First-principles data

Calculations on the (101) surface of MgLa2Cu2 [P4/mbm] (5.2 Å film) with DFT-r2SCAN yield a density of states within about 0.2 eV of the Fermi energy of 1.101 states/eV per atom.
With DFT-HSE06, we obtain for aluminum on the germanium site in Ag2In2GeSe6 [Cc, No. 9] (1 in 4) a substitution energy E_sub of -0.43 eV.
Calculations on SrMgZn2 [R-3m, No. 166] with DFT-PBEsol yield a density of states within about 0.2 eV of the Fermi energy of 0.580 states/eV per atom, a ⟨vF⟩ of 5.460 10⁵ m/s, a G_VRH of 17.14 GPa, a polycrystalline Young's modulus (Hill) of 44.39 GPa, a stiffness matrix element C11 of 79.81 GPa and a stiffness matrix element C12 of 30.32 GPa.
Calculations on a neutral hydrogen vacancy defect in H2Pb3O3I2 [P-1, No. 2] (40-atom cell, from the pure elements) with DFT-HSE06 (remark: doubtful: it includes the strain energy of another functional's geometry) yield a ΔEf of 2.57 eV.